Calculated properties

crystal	symmetry	system	method	remark	result
a-In-Zn-O (cation ratio In:Zn = 1:1)	-	O atom (bonded to 3 In and 1 Zn at 2.10 to 2.34 Å), undefected host, quenched structure no. 7	LAK on r2SCAN geometries	such values missed their lab check; a learned potential made the glass	nuclear quadrupole coupling constant C_Q of ¹⁷O -3.05 MHz
quartz-type GeO2	-	silicon–yttrium defect pair (Si_Ge–Y_Ge), charge -1, C1 symmetry, local vibrational mode: the 2nd highest of 7, in a phonon gap	r2SCAN meta-GGA	its lab check passed, but had no case like this; the structure may be metastable in r2SCAN	harmonic frequency ω 689 1/cm; harmonic LVM frequency ω with ³⁰Si instead of ²⁸Si as the defect Si atom 682 1/cm
third transition state in the aqueous cleavage of the Si-O bond of Si-OH at a corner of the cube Si8O12, whose other corners bear H (a cluster model of SiO2) by HF2⁻	-	3 further explicit waters, etchant at 1 mol/L, associative path; at this point: Si-O breaks	ωB97M-V/SMD//B3LYP-D4	-	Wiberg bond order (WBO) of the silicon–oxygen bond to the leaving group 0.22; IAO partial charge of the central Si 1.97 e; IAO atomic charge on the departing O atom -0.77 e
ZnSe	F-43m, No. 216	As on Se's site at the Zn core of the 30° Shockley partial, Burgers vector 1/6⟨112⟩, line along ⟨110⟩, glide plane (111), core structure: glide set, unreconstructed, one defect per 16.0 Å of line	r2SCAN meta-GGA	-	nearest-neighbor distance of As at the dislocation core, charge state -1 2.31 Å; Loewdin partial charge of the arsenic atom at the dislocation core, for overall defect charge -1 -1.45 e; lowest-energy site to core center distance (q = -1) 2.2 Å; excess Voronoi volume of its most stable site in the clean dislocation core, for charge state -1 3.5 %
GaN	-	aluminum–lithium defect pair (Al_Ga–Li_Ga), charge -1, spin 1/2, about C1 symmetry, nucleus: Ga with 4 N at 1.93 to 1.96 Å, 1.94 Å from the atom with the most spin, the lower in isotropic coupling's size of 2 such	DD-PBE0 on HSE06 geometries	the isotropic part lacks core polarization	⁶⁹Ga isotropic hyperfine coupling -88.4 MHz; b(⁶⁹Ga) (axial hf term, A∥ = a + 2b) 0.58 MHz
GeO2 on Ge(001)	-	Ge atom (bonded to 4 Ge at 2.43 to 2.48 Å; 3.3 Å from the defect's centre; 5.0 Å into the Ge from the interface) at interstitial H (charge +1; 7.3 Å into the Ge from the interface) in a stack	HSE06 hybrid DFT	one small model of the interface	q_Ge (IAO, ground state) 0.00 e
bixbyite Y2O3	-	calcium–zirconium defect pair (Ca_Y–Zr_Y), charge -1, spin 1/2, on the Y site with 6 O at a mean 2.28 Å and the Y site with 6 O at a mean 2.28 Å, about C1 symmetry, nucleus: Y with 6 O at 2.24 to 2.39 Å, 3.8 Å from the atom with the most spin	DD-PBE0 on HSE06 geometries	hardly checked against measurements for such a metal; the orbital term is left out, and may be large; the isotropic part lacks core polarization	⁸⁹Y Fermi contact coupling a_iso -14.8 MHz; anisotropic ⁸⁹Y hyperfine parameter b (A∥ = a + 2b) -2.38 MHz
the aqueous cleavage of the Si-O bond of Si(CH3)2-O in the ring Si(CH3)2O(SiH2O)2 (a cluster model of a low-k organosilicate) by HF2⁻	-	3 further explicit waters, etchant at 1 mol/L, associative path	ωB97M-V/SMD//B3LYP-D4	this method missed its lab check	ΔE‡_elec(gas) contribution to ΔG‡ (25 °C) -8.8 kJ mol⁻¹; continuum solvation contribution to the Gibbs energy of activation at 25 °C 37.2 kJ mol⁻¹; ZPE correction to the activation free energy at 25 °C 8.2 kJ mol⁻¹; finite-temperature enthalpy correction to the Gibbs free energy barrier (without ZPVE) at 25 °C 2.8 kJ mol⁻¹; entropic contribution (−TΔS‡) to the Gibbs free energy of activation at 25 °C 47.6 kJ mol⁻¹